First-principles data

At the HSE level, an O-vacancy–H complex near the SiO2/Si0.5Ge0.5(001) interface (Si0.5Ge0.5 strained to Si) (0.3 Å into the Si0.5Ge0.5 from interface 1) (remark: one site in one model; this method missed its lab check) shows a one third of the trace of the 29Si hyperfine tensor A, atom with the most spin, charge state 0 of -396.3 MHz.

According to HSE, an O vacancy with added H near the interface of amorphous HfO2 on amorphous SiO2 (5.5 Å into the amorphous SiO2 from interface 1) (remark: one site in one model; the passivant doesn't stay bonded at the defect; this method missed its lab check) has a one third of the trace of the 29Si hyperfine tensor A, atom with the most spin, charge state +2 of -1081.0 MHz.